DFT results

harmonic transition-state theory on rev-vdW-DF2 run on the reaction Ru(cyclo[CCHCHCHCH])(Cp)* → Ru(Cp)* + cyclo[CCHCHCHCH]* on Al-terminated RuAl(100) (remark: this method missed its lab check on barriers) finished: log10 of the forward rate constant in s⁻¹ (200 °C) = 6.0, log10 of the forward rate constant in s⁻¹ (300 °C) = 7.3, log10 of the forward rate constant in s⁻¹ (400 °C) = 8.1, log10 of the backward rate constant in s⁻¹ (300 °C, per site at unit coverages) = 6.9
HISS run on interstitial H near the interface of amorphous Hf0.5Zr0.5O2 on amorphous SiO2, 4.5 Å into the amorphous Hf0.5Zr0.5O2 from interface 1, bonded to 1 O at charge +2, bonded to 1 Hf + 1 Zr at charge -2 (remark: one site in one model; a metastable level in HSE06; the H stays a proton, with its electrons on the stack's own atoms; its depth differs with its charge; the same calculation in HSE06 missed its lab check) finished: transition level above valence band of amorphous Hf0.5Zr0.5O2 (0/-1) = 3.13 eV
r2SCAN ΔSCF on r2SCAN+rVV10 geometries run on OH-terminated amorphous Al₂O₃ (7.2 OH nm⁻²), Xe atom (no bond to the surface) of reacted XeF2 (split into Xe (with no bond to the surface) and 2 × F (on Al)), coverage 0.90 per nm² (remark: not checked against measurements; one small patch, and a learned potential made the glass; the surface is metastable, as it has a lower form; other products may be lower) finished: core-level Xe 3d5/2 binding-energy shift (relative to Xe bonded to 2 F in gaseous XeF2) = -3.90 eV, initial-state part of the Xe 3d5/2 shift (relative to Xe bonded to 2 F in gaseous XeF2) = -3.10 eV, final-state (screening) part of the Xe 3d5/2 shift (relative to Xe bonded to 2 F in gaseous XeF2) = -0.80 eV
LAK run on L21 ScNi₂Ga, r2SCAN structure finished: ballistic conductance per area (across the (001) plane) = 0.743 ×10¹⁵ S/m², ballistic conductance per area (across the (110) plane) = 0.859 ×10¹⁵ S/m², ballistic conductance per area (across the (111) plane) = 0.932 ×10¹⁵ S/m²
rev-vdW-DF2//r2SCAN+rVV10 run on β-Si3N4(10-10) with 4.5 NH2 and 4.5 NH per nm², etch step (*N)3Si(NH2) + HF(g) → (*N)3SiF + NH3(g) (HF replacing NH2), 1.32 nm² cell (remark: r2SCAN+rVV10 missed its lab check on barriers; a higher saddle may lie on the way; the saddle covers only a later part of the step) finished: activation barrier (from the adsorbed state) = 1.07 eV, transition-state energy (relative to the separated reactants) = 0.22 eV
PBE0-D3(BJ)//ωB97X-D3(BJ) run on the gas-phase dissociation FeCl(CO) → Fe(CO) + Cl (remark: not checked against measurements; a ground state's spin is unsure) finished: bond dissociation energy at 0 K = 4.82 eV
r2SCAN+rVV10 run on single Mo atom on freestanding pristine monolayer GaSe, where it lands (remark: this method missed its lab check) finished: distance from the sheet's mid-plane = 4.40 Å
r2SCAN-D4//PBE0-D3(BJ) run on the gas-phase reaction Cu(NEt2) → CuH + EtN=CHMe (remark: not checked against measurements) finished: reaction enthalpy at 298 K = 65.5 kJ/mol
PBE0-D3(BJ)//ωB97X-D3(BJ) run on gaseous RuEt, name: ethylruthenium (remark: not checked against measurements) finished: anion vertical detachment energy = 0.60 eV
transition-state theory on r2SCAN+rVV10 run on clean Ru(0001) surface, reaction RuO4 → RuO3* + O* at a full inhibitor layer of 3-hexyne (bound by hexyne → C6H9* + ½ H2; 3.2 per nm²), 1.57 nm² cell, gas at 10 Pa (remark: not checked against measurements; from a constrained structure, not a true saddle; the top may be a constrained point on the way into the layer; with estimated vibrations) finished: log10 of the reverse rate constant in s⁻¹ (250 °C) = -14.9, log10 of the reaction probability per collision (250 °C) = 0.0
r2SCAN-D4//ωB97X-D3(BJ) run on the gas-phase dissociative electron attachment e⁻ + GaH2(SiMe3) → GaH2⁻ + SiMe3 (remark: not checked against measurements) finished: thermochemical threshold energy at 0 K = 1.66 eV
HSE06 (relaxed in HSE06) + transition-state theory with r2SCAN prefactors run on interstitial H in amorphous In-Ga-Zn oxide (In:Ga:Zn = 4:1:1), 174-atom sample no. 4 (remark: a learned potential made the glass; the activation energy is too high, to judge by measurements) finished: activation energy of the defect's diffusivity (charge +1, 100 to 400 °C) = 1.41 eV, log10 of the diffusivity's Arrhenius prefactor in cm²/s (charge +1, 100 to 400 °C) = -0.3
RPBE//rev-vdW-DF2 run on MoF₂/Mo(111) (remark: the same calculation in rev-vdW-DF2 missed its lab check) finished: formation energy (against Mo(s), HF(g) and H2(g)) = -2.73 eV
DFT-PBEsol run on a single W adatom on Ir(111) under 3% of biaxial compression (remark: the same calculation in r2SCAN+rVV10 missed its lab check on metal adatoms) finished: adsorption energy from the free atom (negative if bound) = -6.873 eV
B2GP-PLYP-D3(BJ)//ωB97X-D3(BJ) run on gas-phase dissociative electron attachment e⁻ + SnMe3(SMe) → SnMe3⁻ + SMe (remark: not checked against measurements) finished: thermochemical threshold energy at 0 K = 1.53 eV
optB88-vdW//rev-vdW-DF2 run on the reaction MoO(OH)Cl2* → MoO2Cl2* + H* on Si-terminated Mo3Si(110) (remark: this method puts whole depositions too far uphill) finished: reaction energy (each species adsorbed separately) = 0.04 eV
r2SCAN+rVV10 run on otherwise adsorbate-free Si(001)(2×1), band of the Ge-H stretch of GeH bonded to three Si (one mode per cell) at the reacting site before the step Cl* + H* → HCl(g) (at neighbouring atoms of two dimers in one row (Si-Cl and Ge-H)), 2.4 nm² cell (remark: not checked against measurements; this method's intensities are noisy on Si and Ge, and weak ones by twofold or more) finished: infrared intensity (per cell, field normal to the surface) = 17 km/mol
rev-vdW-DF2 on r2SCAN+rVV10 geometries run on amorphous phase of SiO₂, reaction Si-O + H2 → Si-H + H-O of one molecule with one Si-O bond, at one 1.65 Å bond picked for a low transition state, with the attacked Si bonded to 4 O, and the leaving O to 2 Si at an angle of 157° to the bond (remark: not checked against measurements; a learned potential made the glass) finished: energy of the molecule beside the bond before it reacts (relative to the free gas and the empty glass) = 0.09 eV
PBE0-D3(BJ)/SMD//B3LYP-D4 with 12 explicit outer waters run on aqueous-phase deprotonation [Ba(H₂O)₉]²⁺ → [Ba(OH)(H₂O)₇]⁺ + H⁺ + H₂O (remark: the same calculation in ωB97M-V/SMD missed its lab check; the method's mean absolute error on like measurements is 2.2 log units) finished: pKa at 25 °C = 11.3
PBE0-D3(BJ)//ωB97X-D3(BJ) run on gas-phase dissociation SiMe(vinyl) → SiMe + C2H3 (remark: not checked against measurements) finished: bond dissociation energy at 0 K = 3.53 eV
transition-state theory on optB88-vdW//r2SCAN+rVV10 run on amorphous TiO₂ surface with an OH density of 4.1 nm⁻², reaction [C2H5O]* + MoO2Cl2 → Cl* + [C2H5O]MoO2Cl at a full inhibitor layer of ethanol (bound by EtOH + OH* → C2H5O* + H2O; 4.1 per nm²), less one molecule per cell,, 1.46 nm² cell, gas at 10 Pa (remark: not checked against measurements; in the adsorbed product the ligand only bridges to the surface; no saddle was found; one patch of a glass that a learned potential made; the products lie above the transition state; with estimated vibrations) finished: log10 of the net rate per site in s⁻¹, ignoring competing reactions (250 °C) = 3.8, log10 of the net rate per site in s⁻¹, ignoring competing reactions (400 °C) = 4.0, log10 of the net rate per site in s⁻¹, ignoring competing reactions (550 °C) = 4.0
r2SCAN-D4/SMD//B3LYP-D4 with no outer waters run on solution-phase equilibrium C₆H₅O⁻ + [Ni(H₂O)₆]²⁺ ⇌ [Ni(C₆H₅O)(H₂O)₅]⁺ + H₂O (solvent: water), ligand, in any protonation state: phenolate (remark: the same calculation in ωB97M-V/SMD missed its lab check; the method's mean absolute error on like measurements is 8.8 log units) finished: log10 of the binding constant at 25 °C = 8.2
r2SCAN + T-matrix and Boltzmann transport run on cubic BAs (space group #216), Hᵢ, charge -1, no free-carrier scattering (remark: this method missed its lab check on dopants that give free carriers) finished: threshold defect concentration (lowering the lattice thermal conductivity at 300 K by 10%) = 8.5e+17 cm⁻³, threshold defect concentration (lowering the lattice thermal conductivity at 300 K by 50%) = 8.7e+18 cm⁻³
harmonic transition-state theory on RPBE//rev-vdW-DF2 run on reaction RhO(chd)* → Rh(chd)* + O* on Rh(111), chd: 1,3-cyclohexadiene finished: log10 of the forward rate constant in s⁻¹ (200 °C) = 12.8, log10 of the forward rate constant in s⁻¹ (300 °C) = 12.8, log10 of the forward rate constant in s⁻¹ (400 °C) = 12.8, log10 of the backward rate constant in s⁻¹ (300 °C, per site at unit coverages) = 8.9